* NaLi7O4 (P-43m), +1.5% shear strain between [110] and [001]: HSE06@PBE calculated band gap 6.04 eV
* ScInN$_2$ (P4/mmm): DFT (PBEsol) lowest optical phonon at the zone centre (negative if imaginary) 150.8 cm⁻¹
* InAl2GaS6 (R3): MACE-MPA-0 (machine-learned potential) volume 19.0 Å³/atom
* Ba3Zr2HfO9 (P-3m1): DFT (PBE) mean electron effective mass 0.51 m_e
* CaGa$_2$S$_4$ (Cccm), +0.75% uniaxial strain along [100]: DFT (PBEsol) longest distance from Ca to its first shell of neighbours 3.010 Å, mean transverse strain -0.183 %
* Co$_2$TiRuSi$_8$ (Pmm2): DFT (PBE) calculated band gap 0.00 eV
* akimotoite (MgSiO$_3$): DFT (PBEsol) energy relative to the C2/m structure -136.9 meV/atom
* Ni$_6$BSi$_2$ (P-62m), +1.6% biaxial strain in the (10-10) plane, other dimensions held: DFT-LDA density of states within about 0.2 eV of the Fermi level 0.448 states/eV per atom, energy relative to the unstrained cell 8.266 meV/atom, mean in-plane stress, positive in tension 8.203 GPa
* Mn$_2$NF (R-3m): r2SCAN meta-GGA (remark: not the ground state) net magnetic moment 2.37 μB/atom
* SbNbS$_4$ (P-6m2): rVV10 lattice constant a 3.502 Å, lattice constant c 12.33 Å, density 4.350 g/cm³, mean distance to the nearest neighbour 2.607 Å
* simple cubic Sb, started as P21/m: DFT (PBE) (remark: doubtful: it includes the strain energy of another functional's geometry) energy relative to the Pm-3m structure -10.29 meV/atom
* Ag$_2$CeAs$_2$ (P-3m1), -1% biaxial strain in the (10-10) plane: DFT (PBE) lowest optical phonon at the zone centre (negative if imaginary) 69.40 cm⁻¹